SiO₂(101) (α-cristobalite, single SiOH: 4.9 nm⁻²), surface O atom (bonded to Si, and to Hf of the adsorbate; level with the adsorbate-free surface's top heavy atom; one of 2 alike) beside the adsorbed product of the step O-H* + O-HfCl3* → (O)2HfCl2* + HCl (earlier: HfCl4 binds at O-H and loses Cl as HCl), coverage 0.61 × 10¹⁴ cm⁻² by r2SCAN+rVV10 (remark: the product may have lower forms) → O-Si bond distance 1.62 angstrom, length of the O-Hf bond to the adsorbed species 1.92 angstrom